crystal; space group; theory; work function [eV]
(001) RuCrY surface; Imma, no. 74; DFT (r2SCAN); 3.52